- Cs2KLuCl6 in Fm-3m: DFT-LDA calculated bandgap 4.82 eV
- Ti<sub>4</sub>CoPd in #65: OFR2 calculated bandgap 0.00 eV
- Pd<sub>4</sub>AuIn in #12, P = 12 GPa: HSE06 hybrid DFT calculated bandgap 0.00 eV
- VMo2CrO6 in R3, at 4 GPa: HSE12s calculated bandgap 0.00 eV